Computed values

Q: What does PBEsol ΔSCF on r2SCAN+rVV10 geometries give for a surface Ta atom (bonded to 5 N, and to S of the adsorbate; 0.1 Å below the adsorbate-free surface's top heavy atom) beside reacted SF4 (split into S (on Ta) and 4 × F (on Ta)) on distorted, bare (100) slab of cubic TaN (coverage 0.65 per nm²) (remark: its lab check passed, but had no case like this; the thin slab distorts; the surface is metastable, as it has a lower form; the slab is probably too thin, so it may be 0.4 eV off; other products may be lower)?
A: The binding energy offset of the tantalum 4f7/2 photoemission peak from the substrate's own peak is 0.28 eV.

Task: estimate the PBEsol ΔSCF on r2SCAN+rVV10 geometries result for a Ta atom (bonded to 5 N, and to O of the surface) of intact adsorbed Ta(NMe2)5 on dried amorphous SiO2 substrate with exposed, strained silicon sites and 1.4 × 10¹⁴ free OH groups per cm² (coverage 0.69 per nm²) (remark: not checked against measurements; one small patch, and a learned potential made the glass; the surface is metastable, as it has a lower form; at best metastable, as a reacted form is lower; less sure for a transition metal in a compound).
Answer: Ta 4f7/2 core-level shift vs. Ta bonded to 5 N in gas-phase pentakis(dimethylamido)tantalum 1.88 eV

Task: estimate the r2SCAN ΔSCF on r2SCAN+rVV10 geometries result for a Ta atom (bonded to 5 F, and to N of the surface) of intact adsorbed TaF5 on clean TiN(100) (coverage 0.86 per nm²) (remark: not checked against measurements; less sure for a transition metal in a compound).
Answer: XPS chemical shift of Ta 4f7/2 vs. Ta bonded to 5 F in TaF5(g) (adsorbate-free surface work function added) -7.52 eV, tantalum 4f7/2 chemical shift (initial-state part, relative to tantalum bonded to 5 F in TaF5 vapour, after adding the work function of the surface without adsorbates) -2.59 eV and final-state (FS) term of the Ta 4f7/2 CLS (ref. Ta bound to 5 F in TaF5 gas, adsorbate-free surface WF added) -4.93 eV